* Li2Fe3Ni18B6 (R-3m), (0001) surface: RPBE H adsorption energy (RPBE) -0.52 eV, RPBE adsorption energy of OH -0.44 eV, E_ads(H) − E_ads(OH) (RPBE) -0.07 eV